Simulation summary

At the r2SCAN+rVV10 level, ferroelectric orthorhombic (Pca2_1) Hf0.5Zr0.5O2(111) sandwiched between short-circuited Pt(111) electrodes (6 cation planes thick, ordered alloy, fcc Pt strained to fit the film, abrupt single-domain model, polarization counted from cubic fluorite, with Y in place of all the outermost cations and 1/2 O removed for each outermost cation at its top interface, polarized away from the top interface, at the interface that the polarization points toward) (remark: not checked against measurements) shows a number of contacts per unit area between film O and electrode Pt atoms of 6.6 per nm², a minimum O(film)–Pt(electrode) interatomic distance d_min of 2.06 Å, an interatomic distance averaged over O(film)···Pt(electrode) contacts of 2.12 Å, a number of contacts per unit area between film Hf and electrode Pt atoms of 13.3 per nm², a minimum Hf(film)–Pt(electrode) interatomic distance d_min of 2.85 Å and an interatomic distance averaged over Hf(film)···Pt(electrode) contacts of 3.28 Å.